Simulation summary

[GGA-PBEsol] Mg3CaO4 in Pmmm (remark: without LO-TO splitting): maximum zone-center phonon frequency (no LO-TO splitting) = 585 cm^-1
[GGA-PBEsol] Zn₂Pd₂MgBa in P3̄m1 (remark: without LO-TO splitting): maximum zone-center phonon frequency (no LO-TO splitting) = 240 cm^-1